According to optB88-vdW//r²SCAN+rVV10, the reaction O-H* + RuCpEt(CO)2 → O-RuEt(CO)2* + CpH (RuCpEt(CO)2 = dicarbonyl(cyclopentadienyl)(ethyl)ruthenium) on (0001) surface of wurtzite CoO bearing 5.7 bridging OH groups per square nanometre, representing cobalt native oxide (1.40 nm² of surface per supercell) (remark: not checked against measurements; this method nearly closes the oxide's gap) has a final-state energy with products adsorbed, relative to reactants at infinite separation of -0.48 eV, an E(separated products) − E(separated reactants) of -0.12 eV and a desorption energy of the gaseous by-product of 0.36 eV.
According to optB88-vdW//r²SCAN+rVV10, the reaction CoCp(CO)2 → Co(CO)2* + C5H5* (CoCp(CO)2 = dicarbonyl(cyclopentadienyl)cobalt) at a full inhibitor layer of aniline (bound by aniline → C6H6N* + ½ H2; 2.0 per nm²), less one molecule per cell, on bare Co(0001) (1.47 nm² cell) (remark: not checked against measurements; other bonds change too) has a final-state energy with products adsorbed, relative to reactants at infinite separation of -1.74 eV.
According to r²SCAN+rVV10, the reaction [C8H17O3P]H* + Hf(NMe2)4 → [C8H17O3P]Hf(NMe2)3* + HNMe2 (Hf(NMe2)4 = tetrakis(dimethylamido)hafnium) at a full inhibitor layer of octylphosphonic acid (bound by OctPO3H2 → PC8H18O3* + ½ H2; 5.4 per nm²), less one molecule per cell, on W (110), bare (1.48 nm² of surface per supercell) (remark: not checked against measurements; from a constrained structure, not a true saddle; the reference layer relaxed to a lower form) has an ETS relative to the separated reactants of 5.10 eV and an activation barrier relative to the adsorbed state of 5.66 eV.
At the r²SCAN+rVV10 level, tetrakis(ethylmethylamido)hafnium adsorbed on monoclinic HfO2(-111) hydroxylated to 2.3 OH/nm² at terminal sites and 2.3 OH/nm² at bridging sites (1.31 nm² of surface per supercell) (remark: not checked against measurements) shows an energy of molecular adsorption, with negative values meaning bound of -2.50 eV.
According to r²SCAN+rVV10, tris(acetylacetonato)rhodium adsorbed on bare Cu(111) (1.48 nm² cell) (remark: a lower, reacted state exists) has a shortest H–Cu distance between the molecule and the surface (H in the molecule, Cu in the surface) of 2.32 Å and a net Bader charge of the adsorbed molecule of -0.07 e.
According to transition-state theory on r²SCAN+rVV10, (cyclopentadienyl)tris(dimethylamido)zirconium adsorbed on a full inhibitor layer of (dimethylamino)trimethylsilane (bound by SiMe3(NMe2) + H* → SiC3H9* + C2H7N; 2.8 per nm²), less one molecule per cell, on amorphous SiO2 surface with an OH density of 4.1 nm⁻² (1.45 nm² slab cell, gas phase at 10 Pa) (remark: not checked against measurements; one patch of a glass that a learned potential made; the slab has a lower form; with estimated vibrations) has a log10 θeq of the intact molecule at 250 °C, neglecting reactions of -8.8.
At the transition-state theory on ωB97M-V//r²SCAN+rVV10 level, TiCl4 adsorbed on a full inhibitor layer of acetylacetone (enol) (bound by Hacac + OH* → C5H7O2* + H2O; 2.0 per nm²), less one molecule per cell, on amorphous TiO2 surface with an OH density of 4.1 nm⁻² (1.46 nm² slab cell, gas phase at 10 Pa) (remark: not checked against measurements; a better pose may have been missed; one patch of a glass that a learned potential made; with estimated vibrations) shows a log10 θeq of the intact molecule at 250 °C, neglecting reactions of -3.3.
According to optB88-vdW//r²SCAN+rVV10, the reaction Ru(EtCp)(NC4H4) → C11H12NRu* + H* (by C-H scission, on the surface's metal atoms; Ru(EtCp)(NC4H4) = (ethylcyclopentadienyl)(pyrrolyl)ruthenium) at a full inhibitor layer of bis(dimethylamino)dimethylsilane (bound by SiMe2(NMe2)2 → SiC4H12N* + C2H6N*; 1.1 per nm²) on bare TiN(100) (1.78 nm² cell) (remark: not checked against measurements; an unconfirmed saddle) has an ETS relative to the separated reactants of 0.98 eV and a ΔETS, inhibited minus uninhibited surface, each at its best site of 1.56 eV.
At the rev-vdW-DF2//r²SCAN+rVV10 level, the reaction NiCp2 → NiC10H10* (in which the surface's Si-Si bond parts; NiCp2 = bis(cyclopentadienyl)nickel) on Si(100)-(2×1), with one H on each dimer atom (1.18 nm² cell) (remark: not checked against measurements) shows a final-state energy with products adsorbed, relative to reactants at infinite separation of -1.09 eV.
At the transition-state theory on r²SCAN+rVV10 level, bis(ethylcyclopentadienyl)ruthenium adsorbed on a full inhibitor layer of phenylphosphonic acid (bound by PhPO3H2 → PC6H6O3* + ½ H2; 1.9 per nm²), less one molecule per cell, on Ru (0001), bare (1.57 nm² slab cell, gas phase at 10 Pa) (remark: not checked against measurements; with estimated vibrations) shows a log10 θeq of the intact molecule at 250 °C, neglecting reactions of 0.0.
At the optB88-vdW//r²SCAN+rVV10 level, the reaction O-H* + MoCl5 → O-MoCl4* + HCl at a full inhibitor layer of acetic acid (bound by AcOH + OH* → C2H3O2* + H2O; 4.1 per nm²), less one molecule per cell, on amorphous MoO3 with 4.1 OH/nm² (model of the native oxide on Mo) (1.46 nm² of surface per supercell) (remark: not checked against measurements; a structure isn't fully relaxed; one patch of a glass that a learned potential made; the reference layer relaxed to a lower form) shows an E(separated products) − E(separated reactants) of -0.07 eV.
According to transition-state theory on optB88-vdW//r²SCAN+rVV10, the reaction Hf(NEtMe)4 → Hf(NEtMe)3* + NEtMe* (Hf(NEtMe)4 = tetrakis(ethylmethylamido)hafnium) on Mo(110), with half a layer of O in threefold hollows (2×1) (1.12 nm² cell, gas at 10 Pa) (remark: r2SCAN+rVV10 missed its lab check on sticking probabilities; a lower path may exist; crowded by its periodic images; the product can fall back, so it assumes a further step that takes 1 s) has a log10 of the site-normalized net reaction rate in s⁻¹ at 150 °C, with competing channels neglected of -1.7, a log10 of the site-normalized net reaction rate in s⁻¹ at 250 °C, with competing channels neglected of -1.5, a log10 of the site-normalized net reaction rate in s⁻¹ at 350 °C, with competing channels neglected of -1.5 and a log10 of the site-normalized net reaction rate in s⁻¹ at 450 °C, with competing channels neglected of -3.6.